First-principles data

RuIr in No. 123
functional: PBEsol
a-axis lattice constant: 2.683 Å
unit cell dimension c: 3.805 Å
ρ: 17.79 g/cm³
mean nearest-neighbour distance: 2.683 Å

PbSn in No. 166
functional: PBEsol
atomic volume: 28.1 Å³/atom

In₃GaP₄ in No. 38, +0.75% (001) biaxial strain
functional: PET-MAD-S 1.6 (machine-learned potential)
atomic volume: 24.5 Å³/atom

InAlSb2 in P3m1
functional: WC
directionally averaged hole effective mass (harmonic mean): 0.087 m_e

In₆As₃SbP₂ in No. 157, uniaxial strain ε = -3% along [0001]
functional: r2SCAN
strain-induced change in total energy: 8.489 meV atom⁻¹
applied uniaxial stress (σ > 0 for tension): -3.165 GPa

anatase-type ZrO₂
functional: HSE03
calculated bandgap energy: 5.38 eV
experiment: ZrO2 (phase not stated): band gap 5.8 eV (gate oxide)

spinel Lu₂CdS₄
functional: MACE-MPA-0 (machine-learned potential)
bulk modulus B: 66 GPa

LaAlGe in No. 187
functional: PBE
E_form: -0.70 eV per atom